Crystal; Symmetry; System; Functional; Remark; Result
Hf4 N7 Zr3; C2/m; neutral V_{N} center (site 2 of 4), 42-atom cell; N12; -; near-Fermi-level density of states (DOS, window half-width ≈ 0.4 eV) 0.343 states/eV per atom
α-Sn; -; Mo_{Sn} center, 1 in 32; PBEsol; -; "near-Fermi-level density of states (DOS, window half-width ≈ 0.4 eV) 0.193 states/eV per atom; net magnetic moment of the simulation cell (spin only) 1.967 μ_B; largest on-site spin moment 1.551 μ_B"
Sr3MgP; Pm-3m; Se substituting for P, 1 in 8; PBEsol; -; near-Fermi-level density of states (DOS, window half-width ≈ 0.4 eV) 0.909 states/eV per atom
La3CoAl3Sn2; P31m; -; mBEEF; doubtful: the average over energy may be far from the value at the Fermi level itself, and can even change the other way; near-Fermi-level density of states (DOS, window half-width ≈ 0.4 eV) 0.491 states/eV per atom
B2 Ge1 Ta5; Fmmm; Nb_{Ta} center (4-fold site), 1 in 20; PBEsol; -; near-Fermi-level density of states (DOS, window half-width ≈ 0.4 eV) 0.340 states/eV per atom
Ba3 Bi1 O9 Sc2; P-3m1; Sr_{Ba} center (site 2 of 2), 1 in 6; rev-vdW-DF2; -; near-Fermi-level density of states (DOS, window half-width ≈ 0.4 eV) 0.565 states/eV per atom
Ti2AlC MAX phase; P6_3/mmc; -; r²SCAN; -; near-Fermi-level density of states (DOS, window half-width ≈ 0.4 eV) 0.364 states/eV per atom
ScTaFe4; F-43m; neutral Sc vacancy, 24-atom cell; PBEsol; -; "near-Fermi-level density of states (DOS, window half-width ≈ 0.4 eV) 0.952 states/eV per atom; spin polarisation in the vicinity of the Fermi level -2.34 %; net magnetic moment of the simulation cell (spin only) 21.52 μ_B; largest on-site spin moment 1.811 μ_B"
ordered Sr0.75Ca0.25Rh2; Cm; -; PBEsol; doubtful: the average over energy may be far from the value at the Fermi level itself, and can even change the other way; near-Fermi-level density of states (DOS, window half-width ≈ 0.4 eV) 1.169 states/eV per atom
C2 Ti2 W1; R3m; Mo_{W} center, 14.3% Mo; r2SCAN+SOC; -; near-Fermi-level density of states (DOS, window half-width ≈ 0.4 eV) 0.283 states/eV per atom
TiCoSn; P63/mmc; neutral Co vacancy, 36-atom cell; r²SCAN; -; near-Fermi-level density of states (DOS, window half-width ≈ 0.4 eV) 0.835 states/eV per atom
Al3 Hf2 Ru1; R-3m; -; r²SCAN; -; near-Fermi-level density of states (DOS, window half-width ≈ 0.4 eV) 0.697 states/eV per atom
Cr3Ge; Pm-3n; -; vdW-DF-cx; -; near-Fermi-level density of states (DOS, window half-width ≈ 0.4 eV) 0.768 states/eV per atom
Mg3Y3AgZn2; P31m; neutral Zn-on-Y antisite, 27-atom cell; WC; -; near-Fermi-level density of states (DOS, window half-width ≈ 0.4 eV) 0.786 states/eV per atom
Y8IrZn2; P-1; neutral Y-on-Zn antisite, 33-atom cell; rev-vdW-DF2; -; near-Fermi-level density of states (DOS, window half-width ≈ 0.4 eV) 0.950 states/eV per atom
V2Ti2O7; C2/m; -; PBEsol; -; "near-Fermi-level density of states (DOS, window half-width ≈ 0.4 eV) 0.474 states/eV per atom; spin polarisation in the vicinity of the Fermi level 92.75 %; Hill shear modulus 47.26 GPa; isotropic Young's modulus in the Voigt–Reuss–Hill (VRH) scheme 127.1 GPa; largest on-site spin moment 1.533 μ_B; Poisson's ratio from the Hill-averaged bulk and shear moduli 0.344"
Ba2Au5Ge3; P-4m2; neutral Ar interstitial, 30-atom cell; PBEsol; -; near-Fermi-level density of states (DOS, window half-width ≈ 0.4 eV) 0.351 states/eV per atom
Ca5 Ir3 O12; P-62m; C_{O} center (4-fold site), 1 in 24; HSE06; -; near-Fermi-level density of states (DOS, window half-width ≈ 0.4 eV) 0.251 states/eV per atom
TiTaC2; R-3m; Mo substituting for Ti (site 2 of 3), 8.33% Mo; PBEsol; -; near-Fermi-level density of states (DOS, window half-width ≈ 0.4 eV) 0.295 states/eV per atom
Hf2 Rh5 V1; Pbam; Zr_{Hf} center, 1 in 8; WC; -; near-Fermi-level density of states (DOS, window half-width ≈ 0.4 eV) 0.756 states/eV per atom
MgCu4Sn-type MgLaNi4; -; Li_{Mg} center, 1 in 4; SCAN; -; near-Fermi-level density of states (DOS, window half-width ≈ 0.4 eV) 0.755 states/eV per atom
TiW6; R-3m; neutral W vacancy (next to 3 Ti and 11 W), 28-atom cell; r2SCAN+SOC; -; near-Fermi-level density of states (DOS, window half-width ≈ 0.4 eV) 0.617 states/eV per atom
Au2 Pd5 Zn2; C2/m; neutral V_{Zn} center, 36-atom cell; r2SCAN+SOC; -; near-Fermi-level density of states (DOS, window half-width ≈ 0.4 eV) 0.545 states/eV per atom
S1 Sb3 Sc5; P-31m; -; HSE06; -; near-Fermi-level density of states (DOS, window half-width ≈ 0.4 eV) 0.528 states/eV per atom